Computed values

We ran optB88-vdW//rev-vdW-DF2 on the reaction Ir(Me-amd)(CO)2* → Ir(CH3NC(CH3)NCH2)(CO)2* + H* on Al/Ir-terminated IrAl(110) (Me-amd: N,N'-dimethylacetamidinate) (remark: the same calculation in rev-vdW-DF2 missed its lab check) and found that its activation barrier from the adsorbed reactant is 0.80 eV and its energy of the transition state relative to the gas-phase reactant is -2.25 eV.
When the gas-phase protolysis RhCl(CO)2 + CH3CH(CH3)OH → Rh(CH3CH(CH3)O)(CO)2 + HCl is calculated with transition-state theory with Eckart tunneling on ωB97M-V//ωB97X-D3(BJ) (remark: this method missed its lab check on rates), the log10 of the rate constant in cm³ molecule⁻¹ s⁻¹ (100 °C, high-pressure limit) is -19.6, the log10 of the rate constant in cm³ molecule⁻¹ s⁻¹ (200 °C, high-pressure limit) is -18.8, the log10 of the rate constant in cm³ molecule⁻¹ s⁻¹ (300 °C, high-pressure limit) is -18.3 and the log10 of the rate constant in cm³ molecule⁻¹ s⁻¹ (400 °C, high-pressure limit) is -17.9.
When a surface Hf atom (bonded to 6 O, and to O of the adsorbate; 1.8 Å below the adsorbate-free surface's top heavy atom) beside intact adsorbed MoO2Cl2 on monoclinic HfO2(-111) hydroxylated to 2.3 bridged and 2.3 terminal OH groups/nm² (coverage 0.76 per nm²) is calculated with r2SCAN on r2SCAN+rVV10 geometries, the Bader charge of Hf (ground state) is 2.65 e and the Bader charge of Hf (with the core hole, counting its charge) is 2.81 e.
When a Br atom (no bond to the surface; accepting 2 H bonds from O) of reacted HBr (split into Br (with no bond to the surface) and H (on O)) on TiN(111), with a full layer of O in the places of the next N, and H on one O in three (coverage 1.08 per nm²) is calculated with r2SCAN on r2SCAN+rVV10 geometries (remark: an idealized termination; other products may be lower), the Bader charge of Br (ground state) is -0.64 e, the Bader charge of Br (with the core hole, counting its charge) is 0.07 e and the adsorbate's gain of Bader electrons with the core hole (which overstates the charge transfer) is 0.29.
When a Zn atom (bonded to 4 O; 3.90 Å from the defect) at an O vacancy holding one H (charge -1; as H on metal; the missing O was bonded to 2 In and 2 Zn; nearest metals In at 2.2 Å, In at 2.2 Å, Zn at 2.5 Å, Zn at 2.9 Å and Zn at 3.0 Å) in amorphous In-Ga-Zn oxide (In:Ga:Zn = 2:1:2) is calculated with r2SCAN (remark: not checked against measurements; a learned potential made the glass; it may ionize in a larger cell; metals trap two of the electrons, and in HSE06 such forms are almost never as stable as charge +1; includes a lasting rearrangement of the glass; without the cell's charged background, about 0.2 eV higher per unit of positive charge; with the core hole its sign may differ), the initial-state Zn 1s binding-energy shift (relative to its element's mean in the defect-free film) is -0.16 eV and the initial-state Zn 1s binding-energy shift (relative to the same atom without the defect) is 0.30 eV.
When a C atom (in C3H9Si; bonded to 3 H and Si; one of 3 alike) of the adsorbed product of the step O-H* + SiMe3(NMe2) → O-SiMe3* + HNMe2 on β-Si3N4(0001) surface with 6.0 OH and 6.0 NH groups per nm² (coverage 0.67 per nm²) is calculated with r2SCAN ΔSCF on r2SCAN+rVV10 geometries (remark: not checked against measurements; the surface is metastable, as it has a lower form; the product may have lower forms), the core-level C 1s binding-energy shift (relative to C bonded to 3 H and Si in gaseous SiMe3(NMe2)) is -0.05 eV, the initial-state part of the C 1s shift (relative to C bonded to 3 H and Si in gaseous SiMe3(NMe2)) is 0.78 eV and the final-state (screening) part of the C 1s shift (relative to C bonded to 3 H and Si in gaseous SiMe3(NMe2)) is -0.83 eV.
When MoO2Cl2 adsorbed on the Si-terminated Mo3Si(110) surface is calculated with RPBE//rev-vdW-DF2 (remark: the same calculation in rev-vdW-DF2 missed its lab check), the adsorption energy (negative if bound) is -0.97 eV and the formation energy (against Mo(s), HCl(g), H2O(g) and H2(g)) is -1.71 eV.
We ran r2SCAN on polar orthorhombic (Pca21) HfO2 with Sr on 3.12% of the cation sites and compensating vacancies on 1.56% of the O sites ((111) film at +3% biaxial strain, one quasi-random Hf31SrO63 cell, lowest unconstrained path found for polarization reversal in 32 formula units) (remark: not checked against measurements; the path passes a structure below both polar states) and found that its switching barrier is 19.0 meV per formula unit.
We ran r2SCAN+rVV10 on isolated Cd atom on substrate-free 1H-WSe2 single layer with a through-thickness Se divacancy, one Se atom missing from each face at the same lateral site (where it lands) and found that its Bader charge of Cd is 0.04 e, its Hirshfeld moment of Cd is 0.00 μB, its net spin moment is 0 μB, its shortest Cd-Se distance is 3.80 Å and its shortest Cd-W distance is 4.12 Å.
We ran PBE0-D3(BJ) on the gas-phase reaction SnH3(OtBu) → SnH2 + tBuOH (remark: not checked against measurements) and found that its activation enthalpy at 298 K (one step) is 183.7 kJ/mol and its activation entropy at 298 K and 1 bar (one step) is -1 J/(mol K).
When CHCHCHCHCH adsorbed on the Si-terminated TaSi2(10-12) surface is calculated with rev-vdW-DF2 (remark: this method missed its lab check), the formation energy (against CH4(g) and H2(g)) is 4.92 eV.
When hydrogen interstitial close to the amorphous Al2O3/amorphous InGaZnO4 interface (1.7 Å into the amorphous InGaZnO4 from interface 1, bonded to 1 O at charge +1, bonded to 1 Ga + 1 In at charge -1, Fermi level at the VBM of amorphous InGaZnO4, against H2 molecules) is calculated with HSE06 (remark: one site in one model; not checked against measurements), the formation energy (charge +1) is -3.22 eV.
When polar orthorhombic (Pca21) Hf0.5Zr0.5O2 with Ga on 3.12% of the cation sites and Ta on 3.12% of the cation sites (stress-free, one quasi-random Hf15Zr15GaTaO64 cell, uniform polarization reversal through the tetragonal structure) is calculated with r2SCAN (remark: the same calculation in r2SCAN+rVV10 missed its lab check; real films switch at far lower fields), the intrinsic coercive field from the path's steepest slope (forward) is 10.7 MV/cm and the intrinsic coercive field from the path's steepest slope (backward) is 10.7 MV/cm.
We ran RPBE//rev-vdW-DF2 on the reaction C6H6* → cyclo[CCHCHCHCHCH]* + H* on Si-terminated C54-TiSi2(111) and found that its energy of the transition state relative to the gas-phase reactant is 1.47 eV.
We ran harmonic transition-state theory on rev-vdW-DF2 on Al(CH3)3* + TiCl4* -> Al(CH3)3Cl* + TiCl3* on γ-TiAl(110) with Al termination (remark: this method missed its lab check on barriers; only an estimate, as no saddle converged; further bonds break past the saddle) and found that its log10 of the forward rate constant in s⁻¹ (200 °C, per site at unit coverages) is -2.3, its log10 of the forward rate constant in s⁻¹ (300 °C, per site at unit coverages) is 0.1, its log10 of the forward rate constant in s⁻¹ (400 °C, per site at unit coverages) is 1.9 and its log10 of the backward rate constant in s⁻¹ (300 °C, per site at unit coverages) is 5.0.
We ran dielectric-dependent r2SCAN hybrid on r2SCAN geometries on the perfect screw dislocation in BN (F-43m) (Burgers vector 1/2⟨110⟩, line along ⟨110⟩, lowest core structure found, dipole array with cores 13 Å apart) (remark: not checked against measurements) and found that its line energy (core and elastic parts) is 2.731 eV/Å.